First-principles data

Interstitial rhodium in monoclinic hafnium oxide (spin-polarized, total moment 1 μB at charge state 0 and 0 μB at charge state -1) was studied in DD-r2SCAN (remark: one charge is never the lowest (negative U); a lower electronic state was found; one vibration describes it poorly; the host also self-traps holes; such barriers missed their lab check, and real ones can be far lower), where its Marcus capture barrier (hole capture at charge -1) equals 1.40 eV.
The boron-vacancy pair (B_Si–v_Si) in 4H-silicon carbide (both defect sites at hexagonal (h) Si positions, net magnetization 1 μB in charge state 0 and 0 μB in charge state -1) was studied in HISS (remark: the same atoms are lower as another defect; may be a broken-symmetry spin state; the spin is unsure; such barriers missed their lab check, and real ones can be far lower), where its Marcus capture barrier (electron capture at charge 0) equals 1.06 eV and its Marcus capture barrier (hole capture at charge -1) equals 0.07 eV.
Within HSE06, the antimony-chlorine pair (Sb_Si–Cl_i) in c-silicon (net magnetization 1 μB (q = +1), 0 μB (q = 0), metastable geometry for q = 0) (remark: one charge is never the lowest (negative U); the pair isn't bound at some charges; other motions may carry the capture; one vibration describes it poorly; such barriers missed their lab check, and real ones can be far lower) is found to have a Marcus capture barrier (hole capture at charge 0) of 0.25 eV.
Interstitial titanium in beta-silicon nitride (spin-polarized, total moment 3 μB at charge state +1 and 2 μB at charge state 0) was studied in HSE06 (remark: one charge is never the lowest (negative U); the carrier changes its orbital on the way; such barriers missed their lab check, and real ones can be far lower), where its Marcus capture barrier (electron capture at charge +1) equals 0.01 eV.